First-principles data

Calculations on the second intermediate in the aqueous cleavage of the Si-O bond of SiF3-OSiH3 (a cluster model of SiO2) by OH⁻ with N(CH3)4⁺ (3 further explicit waters, etchant at 1 mol/L, its parts already together, associative path; at this point: adduct) with B3LYP-D4/C-PCM yield a d(Si–O) for the bond to the leaving group of 1.722 Å.
Calculations on the first transition state in the aqueous cleavage of the Si-O bond of SiF3-OSi(OH)3 (a cluster model of SiO2) by water (helped by H2PO4⁻) (3 further explicit waters, etchant at 1 mol/L, associative path; at this point: Si-O forms) with B3LYP-D4/C-PCM (remark: the vibrations don't confirm a saddle) yield a d(Si–O) for the bond to the leaving group of 1.590 Å, a length of the forming Si–O bond of 2.353 Å and an angle θ between the incipient bond and the bond to the leaving group (LG) of 84 degrees.
With B3LYP-D4/C-PCM, we obtain for the first intermediate in the aqueous cleavage of the Si-O bond of Si(OSiH3)(OH)2-OSiH3 (a cluster model of SiO2) by H2O2 (keeping its O-O bond) (3 further explicit waters, etchant at 1 mol/L, associative path; at this point: adduct) a d(Si–O) for the bond to the leaving group of 1.719 Å.
With ωB97X-D3(BJ), we obtain for the gas-phase reaction Si(CH3)3(OCH3) + Si(OH)2(OSiH3)2 → Si(CH3)3(OSi(OH)(OSiH3)2) + CH3OH (second reactant: a molecular model of a geminal silanol; surface modeled: silica) a distance between the newly bonded Si and O atoms in the first product of 1.67 Å, a first-product Mayer bond order for the newly created Si–O bond of 1.02, a q<sub>Hirshfeld</sub>(Si) at the reaction site in the first product of 0.46 e, a new H–O bond length in the second product of 0.96 Å and a MBO of the newly formed H–O bond in product 2 of 0.98.
Calculations on the first intermediate in the aqueous cleavage of the Si-O bond of Si((CH2)3NH2)(OH)2-OSiH3 (a cluster model of a low-k film or a silane's monolayer) by water (3 further explicit waters, in pure water, associative path; at this point: adduct) with B3LYP-D4/C-PCM yield a d(Si–O) for the bond to the leaving group of 1.729 Å.
Calculations on the second intermediate in the aqueous cleavage of the Si-O bond of Si(OH)3-OHf(OH)3 (a cluster model of a silicate of Hf) by water (helped by H3PO4) (3 further explicit waters, etchant at 1 mol/L, associative path; at this point: adduct) with B3LYP-D4/C-PCM yield a d(Si–O) for the bond to the leaving group of 1.821 Å.
With B3LYP-D4/C-PCM, we obtain for the fourth transition state in the aqueous cleavage of the Si-O bond of Si(OSiH3)3-OH (a cluster model of SiO2) by HF with HCl (3 further explicit waters, etchant at 1 mol/L, its parts already together, associative path; at this point: H transfer) a d(Si–O) for the bond to the leaving group of 1.718 Å and a magnitude of the imaginary vibrational frequency of 444 cm⁻¹.
Calculations on the second transition state in the aqueous cleavage of the Si-O bond of Si(OSi(OH)3)(OH)2-OSi(OH)3 (a cluster model of SiO2) by HF (3 further explicit waters, etchant at 1 mol/L, associative path; at this point: H transfer) with B3LYP-D4/C-PCM yield a d(Si–O) for the bond to the leaving group of 1.861 Å and a magnitude of the imaginary vibrational frequency of 428 cm⁻¹.
Calculations on the second intermediate in the aqueous cleavage of the Si-O bond of Si(OSiH3)F2-OSiH3 (a cluster model of SiO2) by HO2⁻ (keeping its O-O bond) (3 further explicit waters, etchant at 1 mol/L, associative path; at this point: adduct) with B3LYP-D4/C-PCM yield a d(Si–O) for the bond to the leaving group of 1.737 Å.
Calculations on the third transition state in the aqueous cleavage of the Si-O bond of Si(OSiH3)2(OCH3)-OSiH3 (a cluster model of SiO2) by water (3 further explicit waters, in pure water, associative path; at this point: H transfer) with B3LYP-D4/C-PCM yield a d(Si–O) for the bond to the leaving group of 1.737 Å and a magnitude of the imaginary vibrational frequency of 554 cm⁻¹.
Calculations on the first intermediate in the aqueous cleavage of the Si-O bond of SiF3-OSi(OH)F2 (a cluster model of SiO2) by H3PO4 (3 further explicit waters, etchant at 1 mol/L, associative path; at this point: adduct) with B3LYP-D4/C-PCM yield a d(Si–O) for the bond to the leaving group of 1.655 Å.
With B3LYP-D4/C-PCM, we obtain for the second intermediate in the aqueous cleavage of the Si-O bond of SiF3-OSO2OH (a cluster model of SiO2 in sulfuric acid) by water (helped by H3PO4) (3 further explicit waters, etchant at 1 mol/L, associative path; at this point: adduct) a d(Si–O) for the bond to the leaving group of 1.822 Å.
With B3LYP-D4/C-PCM, we obtain for the first transition state in the aqueous cleavage of the Si-O bond of Si(CH3)(OH)2-OSiH3 (a cluster model of a low-k organosilicate) by HF with HCl (3 further explicit waters, etchant at 1 mol/L, its parts already together, associative path; at this point: Si-F forms and 2 H transfers) a d(Si–O) for the bond to the leaving group of 1.631 Å, a magnitude of the imaginary vibrational frequency of 260 cm⁻¹, a length of the forming Si–F bond of 2.169 Å and an angle θ between the incipient bond and the bond to the leaving group (LG) of 85 degrees.
Calculations on the second transition state in the aqueous cleavage of the Si-O bond of Si(OH)3-OSO2OH (a cluster model of SiO2 in sulfuric acid) by OH⁻ (3 further explicit waters, etchant at 1 mol/L, associative path; at this point: Si-O breaks and 2 H transfers) with B3LYP-D4/C-PCM yield a d(Si–O) for the bond to the leaving group of 1.964 Å and a magnitude of the imaginary vibrational frequency of 428 cm⁻¹.
With B3LYP-D4/C-PCM, we obtain for the third transition state in the aqueous cleavage of the Si-O bond of SiF3-OSi(OH)3 (a cluster model of SiO2) by NH2O⁻ (3 further explicit waters, etchant at 1 mol/L, associative path; at this point: H transfer) a d(Si–O) for the bond to the leaving group of 1.737 Å and a magnitude of the imaginary vibrational frequency of 876 cm⁻¹.
Calculations on the transition state of the gas-phase reaction H2O + Si(OCH3)(OSiH3)3 → CH3OH + Si(OH)(OSiH3)3 (singlet path; second reactant: a molecular model of a methoxy group; surface modeled: silica) with ωB97X-D3(BJ) yield a length of the forming Si–O bond of 1.89 Å and a Mayer bond order of the forming Si-O bond of 0.85.
With B3LYP-D4/C-PCM, we obtain for the first transition state in the aqueous cleavage of the Si-O bond of Si(C3H7)(OH)2-OSiH3 (a cluster model of a low-k film or a silane's monolayer) by HF (3 further explicit waters, etchant at 1 mol/L, associative path; at this point: Si-F forms and H transfer) a d(Si–O) for the bond to the leaving group of 1.704 Å, a magnitude of the imaginary vibrational frequency of 154 cm⁻¹, a length of the forming Si–F bond of 2.140 Å and an angle θ between the incipient bond and the bond to the leaving group (LG) of 173 degrees.
With B3LYP-D4/C-PCM, we obtain for the third transition state in the aqueous cleavage of the Si-O bond of Si(OH)2-O in the ring Si(OH)2O(SiH2O)4 (a cluster model of SiO2) by water (3 further explicit waters, in pure water, associative path; at this point: H transfer) a d(Si–O) for the bond to the leaving group of 1.888 Å and a magnitude of the imaginary vibrational frequency of 537 cm⁻¹.
Calculations on the second saddle point on the path by which HF and H<sub>3</sub>O⁺ together cleave the Si–O bond of the SiO<sub>2</sub> model compound SiF<sub>3</sub>-OSiH<sub>3</sub> in water (3 further explicit waters, etchant at 1 mol/L, its parts already together, associative path; at this point: H transfer) with B3LYP-D4/C-PCM yield a d(Si–O) for the bond to the leaving group of 1.803 Å and a magnitude of the imaginary vibrational frequency of 435 cm⁻¹.
With B3LYP-D4/C-PCM, we obtain for the transition state in the aqueous cleavage of the Si-O bond of Si(CH3)3-OSiH3 (a cluster model of a low-k organosilicate) by water (3 further explicit waters, in pure water, direct path with no adduct; at this point: Si-O forms, Si-O breaks and 4 H transfers) a d(Si–O) for the bond to the leaving group of 3.004 Å, a magnitude of the imaginary vibrational frequency of 77 cm⁻¹, a length of the forming Si–O bond of 1.819 Å and an angle θ between the incipient bond and the bond to the leaving group (LG) of 167 degrees.
Calculations on the third intermediate in the aqueous cleavage of the Si-O bond of SiF2-O in the ring SiF2O(SiH2O)4 (a cluster model of SiO2) by HF2⁻ (3 further explicit waters, etchant at 1 mol/L, associative path; at this point: adduct) with B3LYP-D4/C-PCM yield a d(Si–O) for the bond to the leaving group of 1.928 Å.
Calculations on the second transition state in the aqueous cleavage of the Si-O bond of Si(OH)3-OSiH3 (a cluster model of SiO2) by water (helped by F⁻) (3 further explicit waters, etchant at 1 mol/L, associative path; at this point: Si-O breaks and H transfer) with B3LYP-D4/C-PCM yield a d(Si–O) for the bond to the leaving group of 1.952 Å and a magnitude of the imaginary vibrational frequency of 117 cm⁻¹.
With B3LYP-D4/C-PCM, we obtain for the second intermediate in the aqueous cleavage of the Si-O bond of Si-OH at a corner of the cage Si4O6, whose other corners bear H (a cluster model of SiO2) by HF2⁻ (3 further explicit waters, etchant at 1 mol/L, associative path; at this point: adduct) a d(Si–O) for the bond to the leaving group of 1.797 Å, an internuclear separation R(Si–F) of the new bond of 1.693 Å and an entering group–reaction centre–leaving group bond angle of 88 degrees.
Calculations on aqueous Si(CH3)2(OH)-OH (before any attack on the bond shown by the dash) with B3LYP-D4/C-PCM yield a d(Si–O) for the bond to the leaving group of 1.668 Å.
With ωB97X-D3(BJ), we obtain for the gas-phase conversion of SiH(CH<sub>3</sub>)<sub>3</sub> to Si(CH<sub>3</sub>)<sub>3</sub>(OCHO) via protonolysis by HCOOH with release of H<sub>2</sub> a distance between the newly bonded Si and O atoms in the first product of 1.72 Å, a first-product Mayer bond order for the newly created Si–O bond of 0.98, a Hirshfeld partial charge on the Si atom of the first product of 0.45 e, an interatomic distance for the second product's new H-H bond of 0.76 Å and a Mayer bond order between the two newly bonded H atoms of the second product of 1.00.
Calculations on the first transition state in the aqueous cleavage of the Si-O bond of Si(CH3)2(OH)-OH (a cluster model of a low-k organosilicate) by F⁻ (3 further explicit waters, etchant at 1 mol/L, associative path; at this point: Si-F forms) with B3LYP-D4/C-PCM yield a d(Si–O) for the bond to the leaving group of 1.697 Å, a magnitude of the imaginary vibrational frequency of 147 cm⁻¹, a length of the forming Si–F bond of 2.254 Å and an angle θ between the incipient bond and the bond to the leaving group (LG) of 77 degrees.
Calculations on the third transition state in the aqueous cleavage of the Si-O bond of Si(NHSiH3)(OSiH3)(OH)-OSiH3 (a cluster model of silicon oxynitride) by HF2⁻ (3 further explicit waters, etchant at 1 mol/L, associative path; at this point: Si-O breaks) with B3LYP-D4/C-PCM yield a d(Si–O) for the bond to the leaving group of 2.267 Å and a magnitude of the imaginary vibrational frequency of 97 cm⁻¹.
With B3LYP-D4/C-PCM, we obtain for the second saddle point along the reaction path for Si–O bond rupture by HF in water-solvated Si(OSiH<sub>3</sub>)(OH)<sub>2</sub>-OSiH<sub>3</sub> (cluster model for SiO<sub>2</sub>) (2 further explicit waters, etchant at 1 mol/L, associative path; at this point: H transfer) a d(Si–O) for the bond to the leaving group of 1.817 Å and a magnitude of the imaginary vibrational frequency of 378 cm⁻¹.
With B3LYP-D4/C-PCM, we obtain for the second transition state in the aqueous cleavage of the Si-O bond of SiF3-OSO2OH (a cluster model of SiO2 in sulfuric acid) by water (3 further explicit waters, in pure water, associative path; at this point: H transfer) a d(Si–O) for the bond to the leaving group of 1.687 Å and a magnitude of the imaginary vibrational frequency of 278 cm⁻¹.
Calculations on the fourth transition state in the aqueous cleavage of the Si-O bond of SiF3-OSi(OSiH3)3 (a cluster model of SiO2) by HF with H3O⁺ (3 further explicit waters, etchant at 1 mol/L, its parts already together, associative path; at this point: Si-O breaks) with B3LYP-D4/C-PCM yield a d(Si–O) for the bond to the leaving group of 2.340 Å and a magnitude of the imaginary vibrational frequency of 35 cm⁻¹.
Calculations on the first intermediate in the cleavage of the Si–O bond of the SiO<sub>2</sub> cluster model Si(OSiH<sub>3</sub>)<sub>2</sub>F-OSiH<sub>3</sub> by H<sub>2</sub>SO<sub>4</sub> in aqueous solution (3 further explicit waters, etchant at 1 mol/L, its parts already together, associative path; at this point: adduct) with B3LYP-D4/C-PCM yield a d(Si–O) for the bond to the leaving group of 1.656 Å.
With B3LYP-D4/C-PCM, we obtain for the first intermediate in the aqueous cleavage of the Si-O bond of Si(OSiH3)3-OSiH3 (a cluster model of SiO2) by acid hydrolysis with H3O⁺ (3 further explicit waters, etchant at 1 mol/L, associative path; at this point: adduct) a d(Si–O) for the bond to the leaving group of 1.645 Å.